First-principles data

r2SCAN meta-GGA gives a-InGaZnO (In:Ga:Zn = 2:1:3) with one O atom replaced by F (host O site with Ga/Zn/Zn/In neighbours originally at 1.86/1.99/2.07/2.24 Å) (remark: a learned potential made the glass; not checked against measurements; one site in one model) a (1+/1-) thermodynamic transition level below the conduction band edge of -0.82 eV.